crystal & space group & functional & density [g/cm³] & energy above competing phases [meV/atom] & cohesive energy [eV/atom] & states at Fermi level [per eV per atom] \\
\hline
LuFeCoSi2 & I-4m2 & r2SCAN & 8.18 & 20 & 5.25 & 0.41 \\